First-principles data

r2SCAN+D4 predicts that pyrochlore Cd₂Re₂O₇ has a m_spin(Re) of 0.90 μB.